Simulation summary

PBE run on tungsten molybdenum nitride WMo3N4 [P-3m1], +2% biaxial strain in the (0001) plane finished: density of states within about 0.2 eV of the Fermi level = 0.398 states/eV per atom, energy relative to the unstrained cell = 16.80 meV/atom, mean in-plane stress, positive in tension = 12.76 GPa
PBE+D3(BJ) run on SbVP2Cl2 [P-6m2] finished: density of states within about 0.2 eV of the Fermi level = 0.519 states/eV per atom, spin polarisation near the Fermi level = -3.76 %
r2SCAN run on TiIr4Al intermetallic [F-43m], on the lattice of TiCo4Al finished: density of states within about 0.2 eV of the Fermi level = 0.532 states/eV per atom
rev-vdW-DF2 run on ZrTaSnSe6 [P3m1], -0.5% uniaxial strain along [11-20] finished: density of states within about 0.2 eV of the Fermi level = 0.308 states/eV per atom, energy relative to the unstrained cell = 0.201 meV/atom, uniaxial stress, positive in tension = -0.513 GPa
r2SCAN run on Sc2Pd3Al3 [P-4m2], +2.25% biaxial strain in the (001) plane finished: density of states within about 0.2 eV of the Fermi level = 0.742 states/eV per atom, energy relative to the unstrained cell = 7.254 meV/atom, mean in-plane stress, positive in tension = 2.671 GPa
revPBE run on aluminum tantalum sulfide AlTaS4 [Cmmm], +1% uniaxial strain along [100] finished: density of states within about 0.2 eV of the Fermi level = 0.159 states/eV per atom
r2SCAN run on Ta2NbPC2 [Pm] finished: density of states within about 0.2 eV of the Fermi level = 0.521 states/eV per atom
PBE+D3(BJ) run on CuC2N2Se2 [P-1] finished: density of states within about 0.2 eV of the Fermi level = 0.281 states/eV per atom, largest spin moment on one atom = 0.376 μB
PBEsol run on ZrSi3C2Ge2 [R3m], at 2.5 GPa (remark: doubtful) finished: density of states within about 0.2 eV of the Fermi level = 0.378 states/eV per atom
PBEsol run on W3Mn intermetallic [Pm-3n], on the lattice of W3Re finished: density of states within about 0.2 eV of the Fermi level = 0.971 states/eV per atom, spin polarisation near the Fermi level = 45.20 %, largest spin moment on one atom = 0.928 μB
r2SCAN+rVV10 run on Ni2CuSn intermetallic [F-43m] finished: density of states within about 0.2 eV of the Fermi level = 0.526 states/eV per atom, mean Fermi velocity = 6.496 10⁵ m/s
LAK run on rock-salt aluminum arsenide [Fm-3m], +3% biaxial strain in the (001) plane finished: density of states within about 0.2 eV of the Fermi level = 0.372 states/eV per atom, mean Fermi velocity = 7.167 10⁵ m/s, energy relative to the unstrained cell = 19.00 meV/atom, mean in-plane stress, positive in tension = 5.030 GPa